Calculated properties

Cr₂MnSrS₆ [C2/m]; PBE; V/N 21.5 Å³/atom
NiKSe [Pnma]; r²SCAN; net magnetic moment μ 0.00 μB per atom